First-principles data

(110) facet of CuBr, reaction Cu(py)2* + Br* → Cu vacancy + CuBr(py)2(g) (py = pyridine) at a top Cu atom (originally bonded to 3 Br), surface area of 1.78 nm² per cell / HSE06-D3(BJ)//r2SCAN+rVV10 (remark: not checked against measurements; the whole slab distorted, so it may not be the real surface) / desorption energy (E_des) of the etch product: 2.26 eV
α-AlF3(01-12) at its sixfold site, reaction AlI2* + F* → Al vacancy + AlFI2(g) at a top Al atom (originally bonded to 6 F), 1.92 nm² cell / RPBE//r2SCAN+rVV10 (remark: not checked against measurements; a state may be metastable) / desorption energy (E_des) of the etch product: 1.75 eV
uncovered monoclinic HfO2 (-111), reaction Hf(acac)4* + 4 H* (on O) → Hf vacancy holding 4 H + Hf(acac)4(g) at a top Hf atom (originally bonded to 6 O), surface area of 1.31 nm² per cell / rev-vdW-DF2//r2SCAN+rVV10 (remark: not checked against measurements; a state may be metastable; crowded by its periodic images) / desorption energy (E_des) of the etch product: 3.24 eV
(10-14) facet of MgCl2, reaction Mg(SCH3)2* → Mg vacancy + Mg(SCH3)2(g) at a top Mg atom (originally bonded to 5 Cl), surface area of 1.56 nm² per cell / rev-vdW-DF2//r2SCAN+rVV10 (remark: not checked against measurements) / desorption energy (E_des) of the etch product: 3.53 eV
ScF3(100) (5-fold-coordinated site), reaction Sc(OH)* + 2 F* → Sc vacancy + ScF2(OH)(g) at a top Sc atom (originally bonded to 5 F), surface area of 1.62 nm² per cell / ωB97M-V//r2SCAN+rVV10 (remark: not checked against measurements; includes a rearrangement of the surface; the vacancy's form may be peculiar to r2SCAN+rVV10) / desorption energy (E_des) of the etch product: 5.65 eV
(001) facet of CuCl2, reaction Cu(OH)2* → Cu vacancy + Cu(OH)2(g) at a top Cu atom (originally bonded to 4 Cl), surface area of 1.67 nm² per cell / rev-vdW-DF2//r2SCAN+rVV10 (remark: not checked against measurements; a lower magnetic state may exist; a structure isn't fully relaxed; its electronic state is in doubt) / desorption energy (E_des) of the etch product: 3.24 eV
(100) facet of HfF4, reaction Hf(NH2)* + 3 F* → Hf vacancy + HfF3(NH2)(g) at a top Hf atom (originally bonded to 6 F), surface area of 1.52 nm² per cell / HSE06-D3(BJ)//r2SCAN+rVV10 (remark: not checked against measurements) / desorption energy (E_des) of the etch product: 3.69 eV
HfF4(100), reaction Hf(OiPr)4* → Hf vacancy + Hf(OiPr)4(g) at a top Hf atom (originally bonded to 6 F), 1.52 nm² cell / ωB97M-V//r2SCAN+rVV10 (remark: not checked against measurements; a state may be metastable) / desorption energy (E_des) of the etch product: 4.45 eV
SnF4(001), reaction Sn(N2H4)2* + 4 F* → Sn vacancy + SnF4(N2H4)2(g) at a top Sn atom (originally bonded to 6 F), 1.65 nm² cell / rev-vdW-DF2//r2SCAN+rVV10 (remark: not checked against measurements) / desorption energy (E_des) of the etch product: 3.93 eV
(110) facet of MgF2, reaction Mg(OiPr)2* → Mg vacancy + Mg(OiPr)2(g) at a top Mg atom (originally bonded to 5 F), surface area of 1.58 nm² per cell / r2SCAN+rVV10 (remark: not checked against measurements; a state may be metastable) / desorption energy (E_des) of the etch product: 5.97 eV
fluorinated α-Al2O3(0001), with 10.2 F per nm², reaction Al(acnac)2* + F* → Al vacancy + AlF(acnac)2(g) (acnac = 4-iminopent-2-en-2-olate) at a top Al atom (originally bonded to 3 F and 3 O), in a rebuilt form of the surface, 1.37 nm² cell / rev-vdW-DF2//r2SCAN+rVV10 (remark: not checked against measurements; the surface has many rebuilt forms, and lower ones may exist) / desorption energy (E_des) of the etch product: 5.49 eV
clean β-Ga2O3(010), reaction GaCl3(en)* + 3 H* (on O) → Ga vacancy holding 3 H + GaCl3(en)(g) (en = ethylenediamine) at a top Ga atom (originally bonded to 3 O), surface area of 1.37 nm² per cell / RPBE//r2SCAN+rVV10 (remark: not checked against measurements; a state may be metastable; the surface is metastable, as it has a lower form) / desorption energy (E_des) of the etch product: 1.48 eV
(10-10) facet of LaCl3, reaction La(dmpe)* + 3 Cl* → La vacancy + LaCl3(dmpe)(g) (dmpe = 1,2-bis(dimethylphosphino)ethane) at a top La atom (originally bonded to 8 Cl), surface area of 1.96 nm² per cell / rev-vdW-DF2//r2SCAN+rVV10 (remark: not checked against measurements) / desorption energy (E_des) of the etch product: 4.65 eV
non-crystalline ZrF4, reaction Zr(OCH3)* + 3 F* → Zr vacancy + ZrF3(OCH3)(g) at a top Zr atom (originally bonded to 6 F), surface area of 1.39 nm² per cell / ωB97M-V//r2SCAN+rVV10 (remark: not checked against measurements; one site of one small amorphous model) / desorption energy (E_des) of the etch product: 3.31 eV
(111) crystal plane of beta-phase PbF2, as a surface, reaction Pb(Me2amd)2* → Pb vacancy + Pb(Me2amd)2(g) (Me2amd = N,N'-dimethylacetamidinate) at a top Pb atom (originally bonded to 7 F), surface area of 1.35 nm² per cell / rev-vdW-DF2//r2SCAN+rVV10 (remark: not checked against measurements; may include a rearrangement of the surface; the vacancy's form may be peculiar to r2SCAN+rVV10) / desorption energy (E_des) of the etch product: 1.90 eV
Co(0001) with one atom added on the surface, reaction Co(HCOO)2* → Co(HCOO)2(g) at the added Co atom (originally bonded to 3 Co), surface area of 1.31 nm² per cell / r2SCAN+rVV10 (remark: not checked against measurements; a state may be metastable) / desorption energy (E_des) of the etch product: 3.68 eV